| compound | space group | case | method | remark | result |
|---|---|---|---|---|---|
| zinc-blende GeSi | F4̄3m | K_Ge defect | G0W0 from r2SCAN + r2SCAN relaxation energies | not converged with the cell's size; not checked against measurements | acceptor ionization energy (0/−1) 0.81 eV |
| interfacial Hf in the Mo(110)/SiO₂(0001) coincidence interface (crystalline SiO₂, α-quartz structure, O-terminated) | - | area per solute 1.19 nm², supercell with 17:6 surface cells, rotation angle 4.7°, in-plane strains in SiO₂ of -0.9% and -4.3% | DFT (r2SCAN) | not checked against measurements; an idealized interface, with no sites tried inside the SiO2; the partner has distorted | solute segregation energy to the lowest-energy site from a substitutional site in bulk Mo (negative if bound) -1.64 eV |